Relaxed structures from a DFT study of the reaction O-H* + SiH3(NiPr2) → O-SiH3* + HNiPr2 (first ligand exchange) on hydroxylated monoclinic ZrO2(001), with 7.5 bridging OH per nm²

They can include metastable forms, forms that only their symmetry keeps from distorting, and reference structures, such as a clean host or a free molecule. Many lattices were held, and may come from another functional. Learned potentials proposed many of the starting structures, and made any amorphous part.

A slab (6 C, 33 H, 1 N, 72 O, 1 Si and 32 Zr atoms), relaxed in r2SCAN+rVV10 with the first 36 atoms held:
145
Lattice="10.2553 0 0 0 10.4642 0 0 0 30" pbc="T T F"
H 3.344 1.965 6.001
H 8.471 1.965 6.001
H 3.344 7.197 6
H 8.47 7.197 6.002
O 3.894 1.322 6.456
O 9.021 1.323 6.457
O 3.894 6.554 6.456
O 9.021 6.554 6.456
H 0.603 0.282 6.557
H 5.73 0.278 6.562
H 0.602 5.511 6.561
H 5.73 5.51 6.561
O 4.349 3.903 6.783
O 9.478 3.904 6.783
O 4.349 9.136 6.783
O 9.477 9.136 6.783
O 1.222 0.825 7.076
O 6.349 0.824 7.078
O 1.222 6.057 7.077
O 6.349 6.056 7.077
Zr 3.026 5.014 7.702
Zr 8.153 5.014 7.702
Zr 3.026 10.246 7.702
Zr 8.154 10.246 7.702
Zr 5.121 2.435 7.93
Zr 10.249 2.435 7.93
Zr 5.122 7.667 7.93
Zr 10.249 7.667 7.93
O 1.74 3.493 8.247
O 6.868 3.492 8.246
O 1.74 8.725 8.247
O 6.868 8.724 8.246
O 3.649 1.244 9.036
O 8.777 1.244 9.037
O 3.649 6.476 9.036
O 8.777 6.476 9.036
O 4.072 3.925 9.335
O 9.198 3.925 9.338
O 4.07 9.156 9.34
O 9.2 9.157 9.339
O 0.862 1.64 9.847
O 5.988 1.641 9.846
O 0.86 6.873 9.847
O 5.989 6.873 9.846
Zr 2.502 2.799 10.24
Zr 7.629 2.797 10.241
Zr 2.499 8.03 10.243
Zr 7.63 8.029 10.241
Zr 4.764 0.22 10.675
Zr 9.894 0.22 10.678
Zr 4.764 5.453 10.675
Zr 9.89 5.453 10.676
O 1.318 4.284 10.993
O 6.447 4.285 10.993
O 1.321 9.515 11.001
O 6.449 9.516 10.992
O 3.192 1.333 11.629
O 8.322 1.334 11.632
O 3.191 6.567 11.631
O 8.319 6.567 11.63
O 3.667 3.874 11.913
O 8.792 3.875 11.921
O 3.666 9.108 11.93
O 8.798 9.106 11.923
O 0.407 0.919 12.576
O 5.534 0.917 12.567
O 0.404 6.154 12.572
O 5.529 6.15 12.574
Zr 2.103 4.995 12.873
Zr 7.229 4.992 12.878
Zr 2.107 10.227 12.886
Zr 7.228 10.221 12.878
Zr 4.36 2.423 13.308
Zr 9.475 2.418 13.315
Zr 4.353 7.654 13.32
Zr 9.49 7.658 13.317
O 0.884 3.548 13.683
O 6.021 3.543 13.683
O 0.901 8.776 13.696
O 6.024 8.768 13.679
O 2.785 1.304 14.226
O 7.892 1.291 14.23
O 2.773 6.531 14.231
O 7.913 6.525 14.226
O 3.224 3.99 14.48
O 8.348 3.979 14.505
O 3.232 9.227 14.528
O 8.353 9.21 14.503
O 5.078 1.773 15.33
O 10.187 1.776 15.329
O 5.078 7.002 15.334
O 10.215 7.002 15.349
Zr 1.726 2.771 15.592
Zr 6.853 2.78 15.62
Zr 1.734 8.018 15.631
Zr 6.859 8.002 15.606
Zr 3.81 0.235 15.892
Zr 8.938 0.213 15.862
Zr 3.823 5.431 15.851
Zr 8.948 5.442 15.86
O 0.524 4.439 16.427
O 5.693 4.477 16.384
O 5.657 9.643 16.394
O 0.518 9.672 16.42
O 2.333 1.231 16.754
O 7.594 1.305 16.802
H 1.172 5.07 16.806
H 6.317 5.11 16.8
O 2.476 6.528 16.797
O 7.591 6.525 16.793
H 1.153 10.341 16.775
H 6.264 10.225 16.891
O 3.025 3.809 16.982
O 8.122 3.876 17.089
O 2.987 9.113 17.115
O 8.097 9.106 17.085
H 8.69 3.214 17.495
H 3.578 8.45 17.486
H 8.656 8.453 17.517
H 3.199 3.467 17.889
H 4.678 1.084 18.037
H 1.091 3.123 18.633
H 6.06 2.945 18.771
H 3.214 5.479 19.025
H 2.487 1.115 19.147
Si 5.038 1.963 19.179
H 4.95 5.12 19.159
H 0.267 1.913 19.633
C 1.087 2.638 19.611
N 3.583 2.798 19.637
C 4.019 5.244 19.725
C 2.405 1.919 19.889
H 5.606 1.053 20.211
H 0.864 3.399 20.366
H 4.149 6.099 20.394
C 3.711 3.985 20.529
H 2.732 4.121 21
H 5.756 3.742 21.233
C 2.395 1.298 21.285
H 1.562 0.595 21.374
H 3.321 0.752 21.488
C 4.741 3.791 21.642
H 2.266 2.061 22.059
H 4.557 2.877 22.211
H 4.714 4.637 22.334

A slab (18 H, 72 O, 1 Si and 32 Zr atoms), relaxed in r2SCAN+rVV10 with the first 36 atoms held:
123
Lattice="10.2553 0 0 0 10.4642 0 0 0 30" pbc="T T F"
H 3.344 1.965 6.001
H 8.471 1.965 6.001
H 3.344 7.197 6
H 8.47 7.197 6.002
O 3.894 1.322 6.456
O 9.021 1.323 6.457
O 3.893 6.554 6.456
O 9.021 6.554 6.457
H 0.603 0.282 6.557
H 5.73 0.278 6.562
H 0.602 5.511 6.561
H 5.73 5.51 6.561
O 4.349 3.903 6.783
O 9.478 3.904 6.783
O 4.349 9.136 6.783
O 9.477 9.136 6.783
O 1.222 0.825 7.076
O 6.349 0.824 7.077
O 1.222 6.057 7.077
O 6.349 6.056 7.077
Zr 3.026 5.014 7.702
Zr 8.153 5.014 7.702
Zr 3.026 10.246 7.702
Zr 8.154 10.246 7.702
Zr 5.121 2.435 7.93
Zr 10.249 2.435 7.93
Zr 5.122 7.667 7.93
Zr 10.249 7.667 7.93
O 1.74 3.493 8.247
O 6.868 3.492 8.246
O 1.74 8.725 8.247
O 6.868 8.724 8.246
O 3.649 1.244 9.036
O 8.777 1.244 9.037
O 3.649 6.476 9.036
O 8.777 6.476 9.037
O 4.072 3.925 9.338
O 9.198 3.925 9.339
O 4.07 9.156 9.339
O 9.199 9.157 9.339
O 0.863 1.639 9.844
O 5.991 1.639 9.842
O 0.863 6.871 9.843
O 5.991 6.871 9.843
Zr 2.503 2.798 10.242
Zr 7.629 2.797 10.241
Zr 2.501 8.03 10.242
Zr 7.63 8.029 10.242
Zr 4.766 0.221 10.675
Zr 9.895 0.221 10.676
Zr 4.766 5.454 10.676
Zr 9.892 5.454 10.676
O 1.319 4.281 10.996
O 6.447 4.282 10.997
O 1.321 9.513 11
O 6.447 9.511 10.997
O 3.195 1.334 11.63
O 8.324 1.334 11.63
O 3.195 6.568 11.63
O 8.322 6.567 11.631
O 3.667 3.876 11.921
O 8.794 3.877 11.923
O 3.668 9.11 11.928
O 8.798 9.106 11.925
O 0.411 0.924 12.569
O 5.542 0.927 12.56
O 0.411 6.157 12.567
O 5.538 6.16 12.57
Zr 2.105 4.994 12.876
Zr 7.232 4.992 12.882
Zr 2.106 10.227 12.885
Zr 7.233 10.222 12.879
Zr 4.363 2.419 13.312
Zr 9.481 2.421 13.313
Zr 4.361 7.659 13.316
Zr 9.49 7.654 13.318
O 0.886 3.555 13.689
O 6.016 3.554 13.691
O 0.897 8.78 13.699
O 6.019 8.786 13.696
O 2.781 1.301 14.227
O 7.904 1.291 14.225
O 2.783 6.532 14.227
O 7.913 6.525 14.23
O 3.222 3.984 14.502
O 8.352 3.976 14.508
O 3.231 9.224 14.519
O 8.356 9.208 14.508
O 5.088 1.754 15.313
O 10.21 1.768 15.321
O 5.086 7 15.332
O 10.226 6.986 15.337
Zr 1.725 2.776 15.601
Zr 6.861 2.771 15.62
Zr 1.738 8.009 15.623
Zr 6.864 8.01 15.62
Zr 3.829 5.447 15.848
Zr 3.816 0.224 15.884
Zr 8.95 0.212 15.863
Zr 8.951 5.442 15.869
O 0.536 4.426 16.442
O 5.671 4.444 16.402
O 0.524 9.657 16.423
O 5.648 9.653 16.434
O 2.396 1.273 16.773
O 7.619 1.313 16.793
O 2.481 6.517 16.795
O 7.613 6.544 16.793
H 6.283 5.012 16.91
H 1.17 5.05 16.853
H 6.26 10.219 16.941
H 1.146 10.269 16.871
O 3.046 3.815 17.056
O 8.102 3.884 17.086
O 2.976 9.108 17.094
O 8.098 9.12 17.087
H 8.623 3.238 17.571
H 3.528 8.467 17.552
H 8.632 8.473 17.558
H 4.666 2.052 18.117
Si 3.682 3.137 18.41
H 4.421 4.206 19.131
H 2.622 2.606 19.295

A slab (18 H, 72 O, 1 Si and 32 Zr atoms), relaxed in r2SCAN+rVV10 with the first 36 atoms held:
123
Lattice="10.2553 0 0 0 10.4642 0 0 0 30" pbc="T T F"
H 3.344 1.965 6.001
H 8.471 1.965 6.001
H 3.344 7.197 6
H 8.47 7.197 6.002
O 3.894 1.322 6.456
O 9.021 1.323 6.457
O 3.894 6.554 6.456
O 9.021 6.554 6.456
H 0.603 0.282 6.557
H 5.73 0.278 6.562
H 0.602 5.511 6.561
H 5.73 5.51 6.561
O 4.349 3.903 6.783
O 9.478 3.904 6.783
O 4.349 9.136 6.783
O 9.477 9.136 6.783
O 1.222 0.825 7.076
O 6.349 0.824 7.078
O 1.222 6.057 7.077
O 6.349 6.056 7.077
Zr 3.026 5.014 7.702
Zr 8.153 5.014 7.702
Zr 3.026 10.246 7.702
Zr 8.154 10.246 7.702
Zr 5.121 2.435 7.93
Zr 10.249 2.435 7.93
Zr 5.122 7.667 7.93
Zr 10.249 7.667 7.93
O 1.74 3.493 8.247
O 6.868 3.492 8.246
O 1.74 8.725 8.247
O 6.868 8.724 8.246
O 3.649 1.244 9.036
O 8.777 1.244 9.037
O 3.649 6.476 9.036
O 8.777 6.476 9.036
O 4.071 3.925 9.339
O 9.197 3.924 9.339
O 4.07 9.156 9.34
O 9.199 9.157 9.34
O 0.863 1.638 9.845
O 5.99 1.638 9.842
O 0.862 6.871 9.844
O 5.99 6.87 9.844
Zr 2.501 2.798 10.242
Zr 7.628 2.798 10.241
Zr 2.499 8.03 10.242
Zr 7.629 8.029 10.243
Zr 4.765 0.221 10.675
Zr 9.893 0.221 10.677
Zr 4.764 5.454 10.676
Zr 9.89 5.454 10.676
O 1.317 4.281 10.997
O 6.444 4.281 10.998
O 1.318 9.511 11.002
O 6.445 9.51 10.998
O 3.193 1.334 11.63
O 8.322 1.335 11.63
O 3.193 6.568 11.63
O 8.32 6.567 11.631
O 3.665 3.876 11.922
O 8.792 3.877 11.924
O 3.666 9.11 11.929
O 8.796 9.107 11.927
O 0.408 0.924 12.57
O 5.54 0.927 12.561
O 0.409 6.159 12.567
O 5.535 6.16 12.571
Zr 2.102 4.994 12.877
Zr 7.228 4.992 12.883
Zr 2.102 10.226 12.886
Zr 7.229 10.222 12.88
Zr 4.36 2.418 13.313
Zr 9.478 2.42 13.313
Zr 4.358 7.659 13.317
Zr 9.486 7.653 13.319
O 0.883 3.555 13.69
O 6.012 3.555 13.692
O 0.893 8.781 13.7
O 6.015 8.787 13.697
O 2.778 1.301 14.228
O 7.901 1.291 14.227
O 2.78 6.532 14.228
O 7.909 6.525 14.231
O 3.219 3.985 14.504
O 8.348 3.976 14.51
O 3.228 9.224 14.521
O 8.352 9.208 14.51
O 5.084 1.755 15.314
O 10.207 1.767 15.321
O 5.082 7.002 15.335
O 10.223 6.987 15.338
Zr 1.72 2.777 15.602
Zr 6.857 2.773 15.621
Zr 1.735 8.01 15.625
Zr 6.86 8.013 15.622
Zr 3.812 0.225 15.884
Zr 8.947 0.213 15.865
Zr 3.826 5.447 15.85
Zr 8.947 5.443 15.87
O 0.532 4.427 16.445
O 5.668 4.447 16.404
O 0.522 9.658 16.425
O 5.646 9.657 16.434
O 2.394 1.276 16.774
O 7.617 1.318 16.794
O 2.476 6.517 16.796
O 7.613 6.55 16.795
H 6.282 5.015 16.91
H 1.167 5.052 16.853
H 6.258 10.223 16.942
H 1.145 10.268 16.873
O 3.044 3.817 17.059
O 8.098 3.888 17.089
O 2.974 9.109 17.096
O 8.093 9.123 17.09
H 8.62 3.24 17.572
H 3.527 8.47 17.555
H 8.626 8.477 17.562
H 4.666 2.05 18.112
Si 3.682 3.134 18.409
H 4.424 4.2 19.134
H 2.624 2.6 19.295

A slab (18 H, 72 O, 1 Si and 32 Zr atoms), relaxed in r2SCAN+rVV10 with the first 36 atoms held:
123
Lattice="10.2553 0 0 0 10.4642 0 0 0 30" pbc="T T F"
H 3.344 1.965 6.001
H 8.471 1.965 6.001
H 3.344 7.197 6
H 8.47 7.197 6.002
O 3.894 1.322 6.456
O 9.021 1.323 6.457
O 3.893 6.554 6.456
O 9.021 6.554 6.457
H 0.603 0.282 6.557
H 5.73 0.278 6.562
H 0.602 5.511 6.561
H 5.73 5.51 6.561
O 4.349 3.903 6.783
O 9.478 3.904 6.783
O 4.349 9.136 6.783
O 9.477 9.136 6.783
O 1.222 0.825 7.076
O 6.349 0.824 7.077
O 1.222 6.057 7.077
O 6.349 6.056 7.077
Zr 3.026 5.014 7.702
Zr 8.153 5.014 7.702
Zr 3.026 10.246 7.702
Zr 8.154 10.246 7.702
Zr 5.121 2.435 7.93
Zr 10.249 2.435 7.93
Zr 5.122 7.667 7.93
Zr 10.249 7.667 7.93
O 1.74 3.493 8.247
O 6.868 3.492 8.246
O 1.74 8.725 8.247
O 6.868 8.724 8.246
O 3.649 1.244 9.036
O 8.777 1.244 9.037
O 3.649 6.476 9.036
O 8.777 6.476 9.037
O 4.071 3.925 9.335
O 9.2 3.924 9.334
O 4.073 9.156 9.339
O 9.196 9.156 9.343
O 0.861 1.637 9.844
O 5.992 1.638 9.845
O 0.864 6.872 9.841
O 5.989 6.873 9.84
Zr 2.5 2.798 10.237
Zr 7.631 2.799 10.241
Zr 2.503 8.028 10.242
Zr 7.625 8.032 10.245
Zr 4.771 0.218 10.678
Zr 9.891 0.219 10.678
Zr 4.76 5.456 10.672
Zr 9.894 5.453 10.671
O 1.318 4.285 10.987
O 6.446 4.288 10.983
O 1.318 9.51 10.994
O 6.448 9.509 11.01
O 3.196 1.333 11.629
O 8.317 1.332 11.642
O 3.191 6.567 11.631
O 8.318 6.567 11.632
O 3.659 3.876 11.914
O 8.792 3.872 11.908
O 3.67 9.107 11.927
O 8.793 9.107 11.941
O 0.41 0.92 12.558
O 5.541 0.924 12.57
O 0.403 6.155 12.565
O 5.542 6.172 12.554
Zr 2.094 4.989 12.877
Zr 7.239 5.012 12.854
Zr 2.097 10.211 12.879
Zr 7.238 10.224 12.903
Zr 4.332 2.409 13.295
Zr 9.479 2.408 13.311
Zr 4.363 7.654 13.321
Zr 9.483 7.65 13.332
O 0.879 3.546 13.673
O 5.99 3.574 13.66
O 0.894 8.77 13.688
O 6.028 8.785 13.712
O 2.766 1.281 14.219
O 2.782 6.519 14.227
O 7.902 6.529 14.239
O 7.887 1.298 14.265
O 3.217 3.969 14.5
O 8.339 3.999 14.469
O 3.226 9.201 14.511
O 8.376 9.225 14.552
O 10.213 1.746 15.281
O 5.072 1.763 15.3
O 5.104 6.98 15.323
O 10.212 6.97 15.329
Zr 6.8 2.842 15.529
Zr 1.737 2.768 15.608
Zr 1.727 7.999 15.615
Zr 6.878 7.995 15.624
Zr 3.812 0.21 15.863
Zr 8.953 0.248 15.936
Zr 8.953 5.406 15.878
Zr 3.81 5.45 15.862
O 0.553 4.429 16.372
O 5.657 4.452 16.429
O 0.508 9.632 16.398
O 5.634 9.634 16.429
O 2.5 1.327 16.785
O 7.526 1.409 16.845
O 7.617 6.507 16.809
O 2.51 6.57 16.802
H 6.29 5.061 16.865
O 8.157 3.723 17.006
H 1.13 4.909 16.991
H 6.219 10.127 17.029
H 1.088 10.152 16.983
O 2.966 3.894 17.079
O 2.938 9.137 17.095
O 8.053 9.144 17.126
H 3.463 3.254 17.597
H 3.465 8.481 17.561
H 8.558 8.533 17.671
H 9.598 1.256 17.77
Si 8.608 2.46 18.038
H 9.719 3.222 18.717
H 7.703 2.128 19.165

A slab (6 C, 33 H, 1 N, 72 O, 1 Si and 32 Zr atoms), relaxed in r2SCAN+rVV10 with the first 36 atoms held:
145
Lattice="10.2553 0 0 0 10.4642 0 0 0 30" pbc="T T F"
H 3.344 1.965 6.001
H 8.471 1.965 6.001
H 3.344 7.197 6
H 8.47 7.197 6.002
O 3.894 1.322 6.456
O 9.021 1.323 6.457
O 3.894 6.554 6.456
O 9.021 6.554 6.456
H 0.603 0.282 6.557
H 5.73 0.278 6.562
H 0.602 5.511 6.561
H 5.73 5.51 6.561
O 4.349 3.903 6.783
O 9.478 3.904 6.783
O 4.349 9.136 6.783
O 9.477 9.136 6.783
O 1.222 0.825 7.076
O 6.349 0.824 7.078
O 1.222 6.057 7.077
O 6.349 6.056 7.077
Zr 3.026 5.014 7.702
Zr 8.153 5.014 7.702
Zr 3.026 10.246 7.702
Zr 8.154 10.246 7.702
Zr 5.121 2.435 7.93
Zr 10.249 2.435 7.93
Zr 5.122 7.667 7.93
Zr 10.249 7.667 7.93
O 1.74 3.493 8.247
O 6.868 3.492 8.246
O 1.74 8.725 8.247
O 6.868 8.724 8.246
O 3.649 1.244 9.036
O 8.777 1.244 9.037
O 3.649 6.476 9.036
O 8.777 6.476 9.036
O 4.072 3.924 9.334
O 9.199 3.924 9.331
O 4.076 9.158 9.337
O 9.196 9.158 9.34
O 5.991 1.637 9.847
O 0.858 6.882 9.849
O 5.988 6.871 9.843
O 0.853 1.648 9.857
Zr 2.502 2.795 10.238
Zr 7.633 2.795 10.239
Zr 2.503 8.033 10.24
Zr 7.625 8.033 10.241
Zr 4.772 0.218 10.68
Zr 9.889 0.218 10.683
Zr 9.895 5.45 10.667
Zr 4.757 5.453 10.672
O 1.33 4.295 10.974
O 6.44 4.276 10.99
O 1.327 9.531 10.978
O 6.451 9.516 11.008
O 3.194 1.331 11.634
O 3.19 6.566 11.628
O 8.317 6.564 11.624
O 8.31 1.334 11.656
O 3.664 3.87 11.917
O 8.795 3.866 11.898
O 3.672 9.105 11.916
O 8.793 9.109 11.925
O 0.387 0.895 12.59
O 5.54 0.924 12.58
O 0.39 6.128 12.571
O 5.535 6.157 12.556
Zr 7.236 5.006 12.846
Zr 2.094 4.985 12.871
Zr 2.1 10.215 12.875
Zr 7.242 10.226 12.904
Zr 4.331 2.406 13.31
Zr 9.474 2.419 13.322
Zr 4.36 7.653 13.311
Zr 9.487 7.656 13.312
O 0.895 3.517 13.65
O 0.923 8.73 13.634
O 5.99 3.571 13.696
O 6.039 8.768 13.684
O 2.758 1.284 14.229
O 2.78 6.514 14.218
O 7.899 6.533 14.217
O 7.882 1.303 14.309
O 8.339 4.001 14.442
O 3.214 3.969 14.502
O 3.232 9.204 14.493
O 8.39 9.221 14.522
O 5.064 1.759 15.319
O 10.188 1.805 15.337
O 5.079 6.986 15.319
O 10.201 7.006 15.315
Zr 6.805 2.837 15.55
Zr 1.725 2.784 15.619
Zr 1.737 7.986 15.587
Zr 6.868 7.985 15.603
Zr 8.938 5.437 15.833
Zr 3.789 0.206 15.866
Zr 9.006 0.223 15.916
Zr 3.81 5.439 15.856
O 0.569 4.488 16.328
O 0.608 9.7 16.255
O 5.637 4.443 16.428
O 5.604 9.618 16.407
H 6.227 10.295 16.745
O 2.474 1.326 16.803
H 1.175 5.116 16.776
H 6.291 5.094 16.784
O 2.461 6.522 16.788
O 7.528 6.453 16.771
O 7.37 1.23 16.882
O 8.15 3.78 16.905
H 1.149 10.234 16.868
O 8.145 9.039 16.985
O 2.981 3.879 17.092
O 2.946 9.098 17.079
H 3.54 3.214 17.506
H 3.502 8.465 17.541
H 9.309 0.727 17.867
H 8.283 3.472 17.861
H 8.066 8.979 17.944
H 0.121 2.458 18.232
Si 7.786 1.217 18.549
H 9.895 4.901 18.939
H 6.382 1.607 18.963
H 1.302 4.304 19.059
C 10.083 2.747 19.248
H 7.837 10.348 19.247
N 8.601 2.61 19.272
H 7.229 4.984 19.332
H 6.022 3.701 19.521
C 0.29 4.189 19.457
H 0.249 0.767 20.031
C 6.841 4.226 20.02
H 1.62 1.887 20.095
C 0.535 1.806 20.215
C 7.939 3.255 20.449
H 0.319 4.47 20.514
H 8.717 3.854 20.93
H 6.432 4.739 20.895
H 6.588 1.688 21.143
H 0.291 2.057 21.252
C 7.441 2.267 21.504
H 8.231 1.571 21.794
H 7.121 2.81 22.399

A slab (6 C, 33 H, 1 N, 72 O, 1 Si and 32 Zr atoms), relaxed in r2SCAN+rVV10 with the first 36 atoms held:
145
Lattice="10.2553 0 0 0 10.4642 0 0 0 30" pbc="T T F"
H 3.344 1.965 6.001
H 8.471 1.965 6.001
H 3.344 7.197 6
H 8.47 7.197 6.002
O 3.894 1.322 6.456
O 9.021 1.323 6.457
O 3.894 6.554 6.456
O 9.021 6.554 6.456
H 0.603 0.282 6.557
H 5.73 0.278 6.562
H 0.602 5.511 6.561
H 5.73 5.51 6.561
O 4.349 3.903 6.783
O 9.478 3.904 6.783
O 4.349 9.136 6.783
O 9.477 9.136 6.783
O 1.222 0.825 7.076
O 6.349 0.824 7.078
O 1.222 6.057 7.077
O 6.349 6.056 7.077
Zr 3.026 5.014 7.702
Zr 8.153 5.014 7.702
Zr 3.026 10.246 7.702
Zr 8.154 10.246 7.702
Zr 5.121 2.435 7.93
Zr 10.249 2.435 7.93
Zr 5.122 7.667 7.93
Zr 10.249 7.667 7.93
O 1.74 3.493 8.247
O 6.868 3.492 8.246
O 1.74 8.725 8.247
O 6.868 8.724 8.246
O 3.649 1.244 9.036
O 8.777 1.244 9.037
O 3.649 6.476 9.036
O 8.777 6.476 9.036
O 4.069 3.924 9.335
O 9.201 3.924 9.329
O 4.073 9.156 9.341
O 9.195 9.154 9.343
O 0.863 1.632 9.839
O 5.992 1.636 9.848
O 0.866 6.868 9.836
O 5.988 6.873 9.843
Zr 2.5 2.795 10.236
Zr 7.632 2.8 10.24
Zr 2.501 8.028 10.24
Zr 7.624 8.033 10.246
Zr 4.774 0.218 10.681
Zr 9.89 0.219 10.676
Zr 4.755 5.456 10.671
Zr 9.893 5.453 10.669
O 1.313 4.278 10.992
O 6.441 4.287 10.98
O 1.313 9.504 10.999
O 6.449 9.507 11.017
O 3.198 1.33 11.629
O 8.316 1.33 11.648
O 3.188 6.569 11.629
O 8.314 6.565 11.632
O 3.653 3.876 11.913
O 8.793 3.872 11.89
O 3.669 9.108 11.93
O 8.793 9.105 11.944
O 0.419 0.931 12.541
O 5.543 0.92 12.576
O 0.403 6.165 12.558
O 5.532 6.168 12.559
Zr 7.234 5.014 12.844
Zr 2.093 4.997 12.872
Zr 2.09 10.21 12.88
Zr 7.244 10.221 12.912
Zr 4.328 2.404 13.295
Zr 9.485 2.412 13.303
Zr 9.472 7.643 13.341
Zr 4.367 7.662 13.322
O 0.863 3.578 13.696
O 5.98 3.575 13.659
O 0.884 8.768 13.702
O 6.039 8.777 13.714
O 2.755 1.285 14.219
O 2.788 6.526 14.224
O 7.891 6.528 14.242
O 7.894 1.308 14.285
O 8.33 3.998 14.422
O 3.207 3.973 14.497
O 3.216 9.203 14.507
O 8.381 9.234 14.559
O 10.246 1.719 15.232
O 5.045 1.769 15.297
O 10.213 6.934 15.329
O 5.097 7 15.346
Zr 6.799 2.841 15.52
Zr 1.734 2.771 15.614
Zr 1.706 7.991 15.609
Zr 6.893 7.994 15.637
Zr 3.822 5.448 15.847
Zr 3.807 0.201 15.857
Zr 8.946 5.342 15.874
Zr 8.953 0.29 15.953
O 5.677 4.474 16.4
O 0.497 9.631 16.415
O 5.628 9.632 16.421
O 0.56 4.441 16.472
O 2.475 1.308 16.789
O 7.353 1.289 16.846
H 1.204 5.113 16.794
H 6.314 5.092 16.822
O 2.451 6.505 16.788
O 7.63 6.469 16.815
O 8.224 3.593 16.918
H 6.226 10.241 16.904
H 1.097 10.18 16.954
O 3.033 3.866 17.071
O 2.94 9.1 17.084
O 8.084 9.128 17.119
H 3.633 3.214 17.446
H 3.506 8.457 17.524
H 9.511 1.559 17.592
H 8.657 8.517 17.591
Si 8.122 2.234 18.179
H 0.779 2.513 18.576
H 6.841 2.871 18.679
H 9.442 4.17 18.691
H 8.125 1.116 19.199
H 1.36 4.858 19.195
N 9.324 3.394 19.341
H 7.073 4.939 19.479
C 0.479 2.899 19.555
H 8.506 5.962 19.658
H 2.45 3.67 19.885
C 1.422 4.038 19.916
C 7.879 5.217 20.16
H 10.101 0.964 20.297
H 1.564 1.338 20.521
C 0.554 1.755 20.548
C 8.683 3.992 20.572
H 6.934 2.731 20.811
H 1.243 4.43 20.921
H 7.442 5.689 21.044
H 9.504 4.325 21.216
C 7.833 3.008 21.362
H 0.364 2.093 21.57
H 8.373 2.095 21.609
H 7.534 3.491 22.297

A slab (6 C, 33 H, 1 N, 72 O, 1 Si and 32 Zr atoms), relaxed in r2SCAN+rVV10 with the first 36 atoms held:
145
Lattice="10.2553 0 0 0 10.4642 0 0 0 30" pbc="T T F"
H 3.344 1.965 6.001
H 8.471 1.965 6.001
H 3.344 7.197 6
H 8.47 7.197 6.002
O 3.894 1.322 6.456
O 9.021 1.323 6.457
O 3.894 6.554 6.456
O 9.021 6.554 6.456
H 0.603 0.282 6.557
H 5.73 0.278 6.562
H 0.602 5.511 6.561
H 5.73 5.51 6.561
O 4.349 3.903 6.783
O 9.478 3.904 6.783
O 4.349 9.136 6.783
O 9.477 9.136 6.783
O 1.222 0.825 7.076
O 6.349 0.824 7.078
O 1.222 6.057 7.077
O 6.349 6.056 7.077
Zr 3.026 5.014 7.702
Zr 8.153 5.014 7.702
Zr 3.026 10.246 7.702
Zr 8.154 10.246 7.702
Zr 5.121 2.435 7.93
Zr 10.249 2.435 7.93
Zr 5.122 7.667 7.93
Zr 10.249 7.667 7.93
O 1.74 3.493 8.247
O 6.868 3.492 8.246
O 1.74 8.725 8.247
O 6.868 8.724 8.246
O 3.649 1.244 9.036
O 8.777 1.244 9.037
O 3.649 6.476 9.036
O 8.777 6.476 9.036
O 4.072 3.924 9.334
O 9.199 3.924 9.331
O 4.076 9.158 9.336
O 9.196 9.159 9.34
O 5.991 1.637 9.846
O 0.858 6.882 9.849
O 5.988 6.872 9.843
O 0.854 1.649 9.857
Zr 2.502 2.796 10.238
Zr 7.632 2.796 10.239
Zr 2.503 8.033 10.24
Zr 7.625 8.034 10.242
Zr 4.772 0.218 10.68
Zr 9.889 0.218 10.683
Zr 4.757 5.453 10.671
Zr 9.895 5.45 10.668
O 1.33 4.295 10.975
O 6.441 4.277 10.989
O 1.327 9.531 10.978
O 6.452 9.517 11.007
O 3.195 1.332 11.635
O 3.189 6.566 11.627
O 8.317 6.566 11.624
O 8.311 1.335 11.656
O 3.664 3.871 11.917
O 8.795 3.867 11.899
O 3.672 9.106 11.916
O 8.793 9.11 11.924
O 0.388 0.896 12.589
O 5.54 0.924 12.579
O 0.391 6.129 12.57
O 5.535 6.159 12.555
Zr 7.236 5.007 12.846
Zr 2.095 4.987 12.871
Zr 2.101 10.216 12.875
Zr 7.243 10.228 12.904
Zr 4.332 2.407 13.309
Zr 9.475 2.42 13.322
Zr 4.361 7.654 13.311
Zr 9.487 7.657 13.312
O 0.923 8.731 13.635
O 0.894 3.519 13.652
O 5.991 3.572 13.696
O 6.04 8.769 13.683
O 2.757 1.286 14.229
O 2.78 6.516 14.217
O 7.9 6.534 14.217
O 7.881 1.304 14.309
O 8.338 4.002 14.444
O 3.214 3.971 14.5
O 3.233 9.206 14.493
O 8.391 9.222 14.522
O 5.064 1.761 15.318
O 10.187 1.807 15.338
O 5.08 6.987 15.316
O 10.202 7.006 15.315
Zr 1.725 2.786 15.619
Zr 6.805 2.839 15.551
Zr 1.737 7.988 15.587
Zr 6.869 7.987 15.603
Zr 8.939 5.439 15.834
Zr 3.788 0.209 15.866
Zr 9.005 0.225 15.917
Zr 3.811 5.441 15.855
O 0.568 4.488 16.334
O 0.606 9.702 16.256
O 5.638 4.445 16.429
O 5.602 9.617 16.408
H 6.225 10.293 16.747
O 2.473 1.328 16.802
H 1.176 5.115 16.782
H 6.292 5.095 16.786
O 2.463 6.524 16.788
O 7.529 6.455 16.771
O 7.368 1.234 16.881
O 8.152 3.782 16.908
H 1.149 10.236 16.866
O 8.142 9.042 16.985
O 2.983 3.881 17.089
O 2.944 9.101 17.078
H 3.542 3.219 17.509
H 3.497 8.468 17.546
H 9.302 0.72 17.867
H 8.294 3.473 17.863
H 8.058 8.988 17.944
H 0.133 2.427 18.238
Si 7.779 1.225 18.548
H 6.381 1.637 18.958
H 9.953 4.872 18.96
H 1.346 4.243 19.082
H 7.81 10.353 19.241
N 8.613 2.601 19.277
C 10.098 2.713 19.256
H 7.303 5.009 19.357
H 6.066 3.752 19.52
C 0.332 4.144 19.476
H 0.22 0.72 20.023
C 6.892 4.253 20.033
H 1.615 1.809 20.102
C 0.528 1.751 20.218
C 7.963 3.251 20.459
H 0.363 4.417 20.535
H 8.754 3.825 20.949
H 6.486 4.764 20.91
H 6.563 1.721 21.137
H 0.285 1.997 21.256
C 7.435 2.267 21.503
H 8.202 1.542 21.784
H 7.134 2.81 22.404
